Calculated properties

When Hf-site Sr paired with Hf-site Ti in hafnium zirconium oxide HfZrO₄ (Pc) (modeled as an ordered alloy) is calculated with r2SCAN meta-GGA (remark: the host may rearrange around Sr_Hf–Ti_Hf(0)), the metastable ε(-1/0) − Ev is 0.74 eV.
When Hf-site W paired with Hf-site Zr in m-HfO₂ is calculated with r2SCAN meta-GGA, the metastable ε(-2/-1) − Ev is 4.64 eV.